{"compound": "C2H4O6P2Sn2", "space_group": "P21/c", "system": "(001) surface, ending in Sn over O, HO, H, P, C, O and Sn", "method": "r2SCAN+rVV10", "filled surface states above valence top [eV]": 0.34, "empty surface states below conduction bottom [eV]": 1.90, "tensile surface stress averaged over directions [N/m]": -0.2}
{"compound": "In6IrO12", "space_group": "R-3", "system": "(10-11) surface, ending in InO2 over In", "method": "DFT-r2SCAN", "filled surface states above valence top [eV]": 0.11, "tensile surface stress averaged over directions [N/m]": -0.8}
{"compound": "ScPS4(011) slab", "space_group": "P-1, No. 2", "system": "S termination above S and Sc", "method": "r2SCAN+rVV10", "filled surface states above valence top [eV]": 0.23, "tensile surface stress averaged over directions [N/m]": -0.2}
{"compound": "Ni2V2O7(010) slab", "space_group": "C2/m, No. 12", "system": "Ni termination above 2 O", "method": "r2SCAN+U", "filled surface states above valence top [eV]": 0.17, "tensile surface stress averaged over directions [N/m]": -0.4}
{"compound": "BiAuCl6(1-11) slab", "space_group": "P-1, No. 2", "system": "Cl termination above half a plane of Au and 3 Cl", "method": "r2SCAN+rVV10", "filled surface states above valence top [eV]": 1.26, "tensile surface stress averaged over directions [N/m]": 0.0}
{"compound": "Al7S10(10-10) slab", "space_group": "R32, No. 155", "system": "S (out of Al3S) termination above half a plane of S, Al (out of AlS), AlS2, S, S (out of AlS), half a plane of S, 3 Al (out of Al3S) and S", "method": "DFT-r2SCAN", "filled surface states above valence top [eV]": 0.13, "empty surface states below conduction bottom [eV]": 0.44, "tensile surface stress averaged over directions [N/m]": 0.0}
{"compound": "AlVSbO6(100) slab", "space_group": "P4_2nm, No. 102", "system": "3 O termination above AlVSb", "method": "r2SCAN+U", "filled surface states above valence top [eV]": 0.95, "tensile surface stress averaged over directions [N/m]": 1.5}
{"compound": "Cs2RbFe(CN)6(10-1) slab", "space_group": "P2_1/c, No. 14", "system": "N termination above C, N and N", "method": "DFT-r2SCAN", "filled surface states above valence top [eV]": 0.45, "tensile surface stress averaged over directions [N/m]": -0.2}
{"compound": "rock-salt MnO(210) slab", "space_group": "Fm-3m, No. 225", "system": "MnO termination above MnO", "method": "r2SCAN+U", "filled surface states above valence top [eV]": 0.25, "empty surface states below conduction bottom [eV]": 0.40, "tensile surface stress averaged over directions [N/m]": 1.8}
{"compound": "NiP4O11", "space_group": "P21/c", "system": "(100) surface, ending in O over P", "method": "r2SCAN+U", "filled surface states above valence top [eV]": 0.19, "empty surface states below conduction bottom [eV]": 0.82, "tensile surface stress averaged over directions [N/m]": 0.5}
{"compound": "Cr2(SO4)3", "space_group": "R-3", "system": "(0001) surface, ending in CrO3 over 3 O", "method": "r2SCAN+U", "filled surface states above valence top [eV]": 0.22, "tensile surface stress averaged over directions [N/m]": -0.1}
{"compound": "monoclinic Y2WO6(100) slab", "system": "half a plane of YO2 termination above O", "method": "DFT-r2SCAN", "filled surface states above valence top [eV]": 0.70, "tensile surface stress averaged over directions [N/m]": 0.0}
{"compound": "alpha-Hf2O(PO4)2(10-1) slab", "space_group": "C2/m, No. 12", "system": "HfO3 termination above O", "method": "DFT-r2SCAN", "filled surface states above valence top [eV]": 0.30, "tensile surface stress averaged over directions [N/m]": 1.4}
{"compound": "MgNiO3(10-14) slab", "space_group": "R-3, No. 148", "system": "O termination above 2 O", "method": "r2SCAN+U", "filled surface states above valence top [eV]": 0.83, "empty surface states below conduction bottom [eV]": 0.33, "tensile surface stress averaged over directions [N/m]": 2.1}
{"compound": "sodalite-type Mg4P6N12S(110) slab", "system": "half a plane of P termination above 2 N", "method": "DFT-r2SCAN", "filled surface states above valence top [eV]": 1.59, "empty surface states below conduction bottom [eV]": 2.23, "tensile surface stress averaged over directions [N/m]": 0.2}
{"compound": "MnV2O6(110) slab", "space_group": "C2/c, No. 15", "system": "O (out of VO) termination above V (out of VO) and 2 O", "method": "r2SCAN+U", "filled surface states above valence top [eV]": 0.10, "tensile surface stress averaged over directions [N/m]": 0.4}